SrYCuTeS2 (space group No. 63), p-type transport | r2SCAN + spin-orbit coupling (remark: The undoped crystal's own electrons and holes change the coefficient by 10 μV/K or more up to 10¹⁸ per cm³ at 900 K, and the second set's often at heavier doping and lower temperature too. Those values hang on the gap, and on giving electrons and holes the same relaxation time. r2SCAN usually makes a gap too narrow. HSE06 gives these bands a gap of 1.42 eV) | maximum power factor divided by relaxation time at 300 K: 9.8 ×10¹⁰ W/(m K² s) | maximum power factor divided by relaxation time at 600 K: 18 ×10¹⁰ W/(m K² s) | maximum power factor divided by relaxation time at 900 K: 25 ×10¹⁰ W/(m K² s)
Y(SeO3)F (space group No. 11), p-type transport | r2SCAN + spin-orbit coupling | maximum power factor divided by relaxation time at 300 K: 14 ×10¹⁰ W/(m K² s) | maximum power factor divided by relaxation time at 600 K: 30 ×10¹⁰ W/(m K² s) | maximum power factor divided by relaxation time at 900 K: 40 ×10¹⁰ W/(m K² s)
AgInTeSe (space group No. 9), p-type transport | HSE06 + spin-orbit coupling | maximum PF/τ at 300 K with a Seebeck coefficient of at least 100 μV/K in magnitude: 5.2 ×10¹⁰ W/(m K² s) | maximum PF/τ at 600 K with a Seebeck coefficient of at least 100 μV/K in magnitude: 18 ×10¹⁰ W/(m K² s)
CuScHfS4 (space group No. 74), p-type transport | HSE06 + spin-orbit coupling | maximum PF/τ at 300 K with a Seebeck coefficient of at least 100 μV/K in magnitude: 11 ×10¹⁰ W/(m K² s)
TbSF (space group No. 129), p-type transport | HSE06 hybrid DFT | maximum power factor divided by relaxation time at 300 K: 17 ×10¹⁰ W/(m K² s) | maximum power factor divided by relaxation time at 600 K: 33 ×10¹⁰ W/(m K² s) | maximum power factor divided by relaxation time at 900 K: 52 ×10¹⁰ W/(m K² s)
NaCl-type TbP, p-type transport | HSE06 hybrid DFT | maximum power factor divided by relaxation time at 300 K: 2.7 ×10¹⁰ W/(m K² s) | maximum power factor divided by relaxation time at 600 K: 8.1 ×10¹⁰ W/(m K² s) | maximum power factor divided by relaxation time at 900 K: 14 ×10¹⁰ W/(m K² s)
Ba3P2S8 (space group No. 164), p-type transport | HSE06 + spin-orbit coupling | maximum power factor divided by relaxation time at 300 K: 5.8 ×10¹⁰ W/(m K² s) | maximum power factor divided by relaxation time at 600 K: 15 ×10¹⁰ W/(m K² s) | maximum power factor divided by relaxation time at 900 K: 26 ×10¹⁰ W/(m K² s)
InTa3O9 (space group No. 11), conduction electrons | r2SCAN + spin-orbit coupling | maximum PF/τ at 300 K with a Seebeck coefficient of at least 100 μV/K in magnitude: 4.7 ×10¹⁰ W/(m K² s)